Simulation summary

Rb4K4Ag4AsP3 (Cm); HSE06; mixing enthalpy with respect to P21/m RbKAgP and P21/m RbKAgAs 0.608 meV/atom